Task: estimate the DFT-r2SCAN result for AlS2Sc4Se (space group P2/m, No. 10).
Answer: D(E) averaged from about 0.2 eV below to about 0.2 eV above EF 0.412 states/eV per atom, G_Hill 50.71 GPa, modulus of elasticity (Hill average) 126.6 GPa, Poisson's ratio νH in the Hill approximation 0.249, speed of sound (longitudinal, polycrystalline) 6.375 km s⁻¹ and polycrystalline transverse sound velocity 3.687 km s⁻¹

Q: What does GFN1-xTB (tight binding) give for As6Ga7Sb (space group R3m, No. 160)?
A: The cell volume per atom is 24.8 Å³ per atom.

Task: estimate the GFN1-xTB (tight binding) result for ordered InAs0.5P0.5 (space group P4/mmm, No. 123) ([001]–[110] shear strain: +0.75%).
Answer: strain energy per atom 0.030 meV atom⁻¹ and shear stress σs 0.071 GPa

Q: What does N12-SX give for 1T-SnSe2 (space group P-3m1) (-0.75% biaxial strain in the (10-10) plane)?
A: The computed band-gap energy is 1.35 eV.
In the lab, unstrained SnSe2 (CdI2 type, P-3m1) shows a band gap of 1.03 eV (single crystal, 77 K, indirect, forbidden transitions, phonon energy ignored, optical absorption edge).